{"formula": "Al3GaP2As2(11-20) slab", "sg": "P3m1", "case": "9.8 Å thin film", "xc": "PBEsol+D3", "electron affinity [eV]": 3.97}
{"formula": "AgIr2Mg3", "sg": "P4/mmm", "xc": "r2SCAN+rVV10", "density of states within about 0.2 eV of the Fermi level [states/eV per atom]": 0.284}
{"formula": "Ga4La9", "sg": "I4/m", "xc": "HSE12s", "calculated band gap [eV]": 0.00}
{"formula": "ZrAuGa", "sg": "Pnma", "xc": "r2SCAN", "lattice constant a [Å]": 6.767, "lattice constant b [Å]": 4.048, "lattice constant c [Å]": 7.896}
{"formula": "GaTi3C", "sg": "C2/m", "case": "tantalum on the titanium site (Ta_Ti) (next to 1 C), on 1 of 18 sublattice sites", "xc": "optB88-vdW", "density of states within about 0.4 eV of the Fermi level [states/eV per atom]": 0.774}
{"formula": "Sn6Ru4Sc(0 0 1) slab", "sg": "I-42m", "case": "9.8 Å thin film", "xc": "LDA", "work function [eV]": 4.71}
{"formula": "NiNb2S4Se2", "sg": "C2/m", "xc": "rVV10", "remark": "without LO-TO splitting", "top optical phonon [cm-1]": 370}
{"formula": "La2BiSbTe2", "sg": "P-4m2", "case": "Mn substituting for Bi, 1 in 4", "xc": "r2SCAN-L", "remark": "doubtful: the moment doesn't fit the electron count, so bands are partly filled on this k-mesh", "net spin moment of the cell [μB]": 5.328, "largest spin moment on one atom [μB]": 4.259}
{"formula": "Zr4NbCN4", "sg": "R-3m", "case": "neutral Nb-on-Zr antisite (next to 3 C and 3 N), 30-atom cell, from the pure elements", "xc": "r2SCAN+SOC", "remark": "doubtful: it includes the strain energy of another functional's geometry", "defect formation energy [eV]": 1.17}
{"formula": "Al5Fe", "sg": "I4/mcm", "case": "mercury on the aluminum site (Hg_Al) (2-fold site), on 1 of 40 sublattice sites", "xc": "LDA", "density of states within about 0.4 eV of the Fermi level [states/eV per atom]": 0.598}
{"formula": "Au2Nb3", "sg": "I4/mmm", "case": "iridium on the gold site (Ir_Au), dopant: Ir, 10%", "xc": "r2SCAN", "density of states within about 0.4 eV of the Fermi level [states/eV per atom]": 0.656}
{"formula": "Ga2CuNi3Zr2", "sg": "P3m1", "xc": "r2SCAN", "lattice constant a [Å]": 4.097, "lattice constant c [Å]": 8.023}
{"formula": "GaCo3Mg2", "sg": "R-3m", "case": "nickel on the cobalt site (Ni_Co), on 1 of 12 sublattice sites", "xc": "HSE06", "density of states within about 0.4 eV of the Fermi level [states/eV per atom]": 0.269, "spin polarisation near the Fermi level [%]": -2.37, "net spin moment of the cell [μB]": 18.14, "largest spin moment on one atom [μB]": 1.879}
{"formula": "Zr7C2N5", "sg": "P-1", "case": "neutral hydrogen at an interstitial site (H_i), calculated in a cell of 28 atoms", "xc": "r2SCAN", "density of states within about 0.4 eV of the Fermi level [states/eV per atom]": 0.281}
{"formula": "W3Mo3Al2", "sg": "R32", "xc": "HSE06", "density of states within about 0.2 eV of the Fermi level [states/eV per atom]": 0.368}
{"formula": "scandium orthoniobate (ScNbO4)", "sg": "Pnc2", "xc": "r2SCAN", "lattice constant a [Å]": 5.114, "lattice constant b [Å]": 4.818, "lattice constant c [Å]": 5.712, "density [g/cm³]": 4.763, "mean distance to the nearest neighbour [Å]": 1.939, "mean distance from Nb to its 6 nearest neighbours [Å]": 2.020}
{"formula": "SnNbY(1 0 0) slab", "sg": "P4/nmm", "case": "6.2 Å thin film", "xc": "r2SCAN", "mean distance to the nearest neighbour [Å]": 2.904, "distance between the film's outermost nuclei [Å]": 4.444, "shortest distance between two atoms [Å]": 2.721}
{"formula": "dimagnesium silicate (Mg2SiO4)", "sg": "P-3m1", "case": "indium on the silicon site (In_Si), on 1 of 6 sublattice sites", "xc": "r2SCAN+rVV10", "net spin moment of the cell [μB]": 1, "largest spin moment on one atom [μB]": 0.217}
{"formula": "CuNiHfMg(1 1 0) slab", "sg": "F-43m", "case": "4.4 Å thin film", "xc": "PBEsol", "surface energy [J/m2]": 1.57}
{"formula": "Rh5Ge2Si(1 0 0) slab", "sg": "Pbam", "case": "13.4 Å thin film", "xc": "r2SCAN+D3(BJ)", "density of states within about 0.2 eV of the Fermi level [states/eV per atom]": 0.616}
{"formula": "Ti2HfMgO7", "sg": "C2", "case": "selenium on the oxygen site (Se_O) (site 1 of 4), on 1 of 21 sublattice sites", "xc": "PBEsol+DMFT", "largest lasting moment of a d shell in the paramagnet [μB]": 0.048, "largest instantaneous moment of a d shell [μB]": 1.254}
{"formula": "SnY2N", "sg": "P63/mmc", "xc": "r2SCAN", "energy of formation [eV/atom]": -1.32}
{"formula": "AlGaNSb(0 1 0) slab", "sg": "Cc", "case": "7.5 Å thin film", "xc": "HISS+SOC", "calculated band gap [eV]": 1.45}
{"formula": "Ni5Co(1 1 0) slab", "sg": "P4/mmm", "case": "6.9 Å thin film", "xc": "r2SCAN", "net moment [μB/atom]": 0.95}
{"formula": "Hf5S6Se4", "sg": "C2/m", "case": "antimony on the selenium site (Sb_Se) (site 1 of 2), on 1 of 12 sublattice sites", "xc": "HSE06+D3(BJ)", "remark": "doubtful: it includes the strain energy of another functional's geometry", "substitution energy [eV]": 3.22}
{"formula": "Sb10Se3", "sg": "R-3m", "case": "neutral antimony vacancy (V_Sb) (site 2 of 5), calculated in a cell of 52 atoms", "xc": "r2SCAN+D3(BJ)-ATM", "density of states within about 0.4 eV of the Fermi level [states/eV per atom]": 0.217}
{"formula": "PtZnIn", "sg": "F-43m", "xc": "PBEsol", "remark": "without LO-TO splitting", "top optical phonon [cm-1]": 162}
{"formula": "Hg5S3Se2", "sg": "C2", "xc": "HSE06", "calculated band gap [eV]": 0.18}
{"formula": "Al2Ge2O7", "sg": "P21/m", "case": "Si substituting for Ge (site 1 of 2), 1 in 8", "xc": "HSE06", "substitution energy [eV]": -3.27}
{"formula": "α-gallia(0001) slab", "case": "9.0 Å thin film", "xc": "rSCAN", "ionization energy [eV]": 7.10}
{"formula": "Cd3Mg2S4Te(11-20) slab", "sg": "R3m", "case": "6.3 Å thin film", "xc": "HISS", "calculated smallest direct gap [eV]": 3.026}
{"formula": "Zn4Ni4Co4TiZr3", "sg": "I-42m", "xc": "r2SCAN", "remark": "doubtful: the cell and its end members may not have kept one structure", "energy of mixing from TiCoNiZn and ZrCoNiZn in the I-4m2 structure [meV/atom]": 0.856}